{"compound": "Sr2CoPdN", "space_group": "P4/mmm", "method": "DFT-PBEsol", "density of states within about 0.4 eV of the Fermi energy [states/eV per atom]": 0.471}
{"compound": "Sc3PtAu2In3", "space_group": "P31m", "method": "DFT-PBEsol", "density of states within about 0.4 eV of the Fermi energy [states/eV per atom]": 0.466}
{"compound": "Ni₁₂VSb₃", "space_group": "P4/mmm", "system": "Al substituting for Ni (site 5 of 5), doped with 8.33% aluminum", "method": "DFT (LDA)", "density of states within about 0.4 eV of the Fermi energy [states/eV per atom]": 0.802}
{"compound": "Ba2PdZn3Ga4", "space_group": "P-4m2", "method": "optB88-vdW", "density of states within about 0.4 eV of the Fermi energy [states/eV per atom]": 0.503}
{"compound": "6R-TaS₂", "system": "Mo substituting for Ta (site 1 of 2), substitution level 1/8", "method": "rVV10", "remark": "doubtful: the cells may differ in a second way, such as a distortion that only some of them made, so their differences needn't come from the stated change", "density of states within about 0.4 eV of the Fermi energy [states/eV per atom]": 0.591}
{"compound": "Ni₄Pt₅Fe₄", "space_group": "P1̄", "system": "neutral Ni-on-Pt antisite (next to 4 Fe and 8 Pt), cell size N_atoms = 26", "method": "DFT-PBEsol", "density of states within about 0.4 eV of the Fermi energy [states/eV per atom]": 0.987, "degree of spin polarisation around E_F [%]": -46.01, "total spin moment m_s of the cell [Bohr magnetons]": 32.18, "maximum spin magnetic moment on a single atom [Bohr magnetons]": 2.927}
{"compound": "InPdCa₂", "space_group": "P4/mmm", "system": "neutral Ca-site vacancy, cell size N_atoms = 32", "method": "hybrid DFT (HSE06)", "density of states within about 0.4 eV of the Fermi energy [states/eV per atom]": 0.386}
{"compound": "AlRu₆Nb₂Ti₃", "space_group": "Pmm2", "system": "Ta substituting for Ti (next to 8 Ru), substitution level 1/6", "method": "r2SCAN+rVV10", "remark": "doubtful: the average over energy may be far from the value at the Fermi level itself, and can even change the other way", "density of states within about 0.4 eV of the Fermi energy [states/eV per atom]": 0.601}